Simulation summary

| Compound | System | Theory | Remark | Iodine–carbon separation in the transition state for the bond that breaks [Å] |
|---|---|---|---|---|
| clean α-Al2O3(0001) surface | etch step CF3I(g) → CF3 (on 1 O) + I (on 1 Al), with the surface's O-Al and O-Al formed (CF3I breaking its C-I bond), supercell cross-section 1.37 nm² | r2SCAN+rVV10 | the saddle may be that of another motion | 3.76 |